Simulation summary

CoPt$_2$Sn (P4/mmm) by r²SCAN+rVV10 (remark: not the ground state) → magnetic moment 0.47 μB/atom
platinum ditelluride (P-3m1), under biaxial strain of -2.4% in the (0001) plane, other dimensions fixed by r2SCAN (remark: without LO-TO splitting) → highest zone-center phonon 179 cm-1